First-principles data

ordered Ge0.75Si0.25 (space group Pm, #6), V(Ge)^× (site 3 of 12), 64-atom cell by HSE06 -> calculated occupied-unoccupied gap 0.000 eV
CuNi4Ti (space group F-43m, #216), Ag(Cu), 1 in 4 by HSE06 -> DOS within ~0.4 eV of E_F 0.433 states/eV per atom
Co2Si2Y (space group I4/mmm, #139), V(Co)^×, 25-atom cell by HSE06 -> DOS within ~0.4 eV of E_F 0.274 states/eV per atom
MoV8 (space group I4/mmm, #139), (100) slab, 17.9 Å film by PBEsol -> E_surf 2.82 J m-2
BNi2 (space group Pnma, #62), B(i)^×, 24-atom cell, Ni-rich by r2SCAN -> E_form 1.57 eV
NiO3Sr (space group Pnma, #62), (001) slab, 10.7 Å film by PBEsol -> DOS within ~0.2 eV of E_F 0.654 states/eV per atom
tetragonal AgInS2, Cr(In), 1 in 10 by r2SCAN+rVV10 -> substitution energy 0.75 eV
BiGaO3 (space group R-3, #148), (11-20) slab, 10.3 Å film by LDA (remark: doubtful: it includes the strain energy of another functional's geometry) -> E_surf 0.83 J m-2
K2CdAsH (space group P21/m), neutral Cd interstitial, 30-atom cell, from the pure elements by BLYP+D3 (remark: doubtful: it includes the strain energy of another functional's geometry) -> E_form 1.21 eV
D03 Fe3Ga (space group Fm-3m, #225) by PBEsol+DMFT -> maximum dynamically screened moment of a d shell in the paramagnetic state 2.267 μ_B, maximum instantaneous local moment of a d shell 2.570 μ_B
RbNa2Bi (space group Fm-3m) by optB88-vdW (remark: doubtful: it includes the strain energy of another functional's geometry) -> ΔH_f -0.45 eV per atom
SSnTe (space group I41md, #109), V(S)^×, 24-atom cell, from the pure elements by PET-MAD-S 1.6 (machine-learned potential) (remark: doubtful: the cells may differ in a second way, such as a distortion that only some of them made, so their differences needn't come from the stated change) -> E_form 1.45 eV
Ca3Ni2Sb4Zn2 (space group P-3m1, #164), Cu(Zn), 1 in 6 by LDA -> DOS within ~0.4 eV of E_F 0.569 states/eV per atom
BiNiTe (space group P3m1, #156), (11-20) slab, 4.0 Å film by r2SCAN (remark: doubtful) -> DOS within ~0.2 eV of E_F 0.847 states/eV per atom
CrTi2ZrN4 (space group P4/mmm), Nb substituting for Zr, 1 in 4 by r2SCAN (remark: doubtful) -> net spin magnetic moment per cell 11.07 μ_B
BiNaO6Sc2 (space group R3, #146), Ca(Na), 1 in 4 by r2SCAN+rVV10 (remark: doubtful: the moment doesn't fit the electron count, so bands are partly filled on this k-mesh) -> net spin magnetic moment per cell 0.847 μ_B, largest single-site spin moment (m_max) 0.050 μ_B
BaSrAgBi (space group F-43m), (110) surface, 8.6 Å film by HSE06 -> E_vac − E_VBM 2.97 eV
chalcopyrite CuAlSe2 (space group I-42d), Fe substituting for Cu, 1 in 8 by PBEsol+SOC -> net spin magnetic moment per cell 3.064 μ_B, largest single-site spin moment (m_max) 2.661 μ_B, maximum absolute local orbital moment 0.130 μ_B
KAgSe (space group P4/nmm), (100) surface, 4.4 Å film by r2SCAN -> E_vac − E_VBM 2.61 eV
4H-Ag (space group P63/mmc, #194), Fe(Ag) (site 1 of 2), 1 in 36 by r2SCAN (remark: doubtful) -> net spin magnetic moment per cell 2.737 μ_B
As3Cd2SbSn2 (space group C2, #5), Se(As) (site 1 of 2), 1 in 12 by r2SCAN (remark: doubtful) -> substitution energy -0.12 eV
orthorhombic perovskite AlO3Sc, Ta(Al), 1 in 8 by HSE06 -> calculated largest E_g near the Fermi energy 4.130 eV, calculated occupied-unoccupied gap 1.746 eV, net spin magnetic moment per cell 2 μ_B
As2Ga6In6N9P (space group P3m1, #156), middle pair by HSE06 -> calculated occupied-unoccupied gap 0.000 eV
Al5AsNP3 (space group Imm2, #44), (100) slab, 7.5 Å film by rMS-RPBEl -> E_surf 0.76 J m-2